DFT results

amorphous InGaZnO4 of low density (4.75 g/cm³), Ga atom (bonded to 4 O; 3.37 Å from the defect) at interstitial H (charge -1; as H on metal; nearest metals In at 1.9 Å, Zn at 1.9 Å, In at 2.3 Å, Ga at 3.1 Å and In at 3.3 Å)
functional: LAK on r²SCAN geometries
remark: such values missed their lab check; a learned potential made the glass; usually not the lowest form at this charge; includes a lasting rearrangement of the glass
quadrupole coupling C_Q of ⁷¹Ga: 18.8 MHz

the first transition state in the aqueous cleavage of the Si-N bond of Si(NH2)3-NH2 (a cluster model of silicon nitride) by water (helped by H3PO4), 3 further explicit waters, etchant at 1 mol/L, associative path; at this point: Si-O forms
functional: ωB97M-V/SMD//B3LYP-D4
Si-N Wiberg bond order (bond to the leaving group): 0.60
intrinsic atomic orbital charge on the central Si: 1.79 e
intrinsic atomic orbital charge on the leaving N: -0.80 e
Si-O Wiberg bond order (forming bond): 0.07